Ni3In2S2 in P-3m1 (spin-unpolarized) was studied in r²SCAN, where its volume equals 18.3 Å³/atom.